| Crystal | Symmetry | Theory | Remark | Result |
|---|---|---|---|---|
| RbLiSnAs₂ | #12 | r²SCAN+rVV10 | - | average electron effective mass 0.14 m_0 |
| Ba₃SrAg | #11 | r²SCAN | - | cell volume per atom 54 Å3/atom |
| Nb₅Ru₆Pt | #71 | r²SCAN | metallic, and in good metals electrons carry most of the heat | Pugh's ductility index (B/G) 3.06; longitudinal elastic wave velocity (v_l) 5.71 km s⁻¹; speed of sound (transverse waves) 2.72 km s⁻¹; average sound velocity 3.06 km s⁻¹; Debye temperature T_D 365 K; glass limit of κ_lat 0.99 W m-1 K-1 |
| KPbBrF2 | Cmcm | r²SCAN | - | K 3p orbital occupancy per atom 6.0; band center ε_3p − E_VBM of occupied K states -11.24 eV; Pb 6s orbital occupancy per atom 1.9; band center ε_6s − E_VBM of occupied Pb states -5.23 eV; Pb 6p orbital occupancy per atom 0.8; band center ε_6p − E_VBM of occupied Pb states -2.85 eV |
| ScNi₅Al₇ | #44 | r²SCAN | - | average atomic basin volume of scandium from Bader analysis 11.2 Å^3; average atomic basin volume of nickel from Bader analysis 19.6 Å^3; average atomic basin volume of aluminum from Bader analysis 9.3 Å^3 |
| Sc₄Ag₃Zn | #123 | r²SCAN | - | D(E_F) 0.66 per eV per atom |
| LaCrSi | #62 | r²SCAN | - | C11 154 GPa; C12 35.0 GPa; C13 42.6 GPa; C22 139 GPa; C23 47.9 GPa; C33 92.1 GPa |
| Ta₃WIr₄ | #47 | r²SCAN | metallic, and in good metals electrons carry most of the heat | Pugh's ductility index (B/G) 2.21; longitudinal elastic wave velocity (v_l) 4.98 km s⁻¹; speed of sound (transverse waves) 2.64 km s⁻¹; average sound velocity 2.95 km s⁻¹; Debye temperature T_D 352 K; glass limit of κ_lat 0.91 W m-1 K-1 |